{"formula": "P adatom on the mixed Al/Co-terminated CoAl(110) surface", "case": "P at 1.5 at./nm², strongest binding site", "xc": "rev-vdW-DF2", "height of P above the clean surface's top atoms [Å]": 1.53, "distance from P to the nearest Co [Å]": 2.16, "distance from P to the nearest Al [Å]": 2.60, "Bader charge of P [e]": -0.61}